Computed values

wurtzite ZnO, Pt-on-Zn substitution (Pt_{Zn}), charge -1, spin 1/2, about Cs symmetry, nucleus: Pt with 3 O at 2.04 to 2.29 Å and 2 Zn at 2.67 to 2.68 Å, part of the defect and with the most spin / r2SCAN on HSE06 geometries (remark: transition-metal guests' couplings missed their lab check; the orbital term is left out, and may be large; in a test radical the isotropic part was over 25% off the all-electron value) / anisotropic ¹⁹⁵Pt hyperfine coupling constant b (A∥ = a + 2b) -149 MHz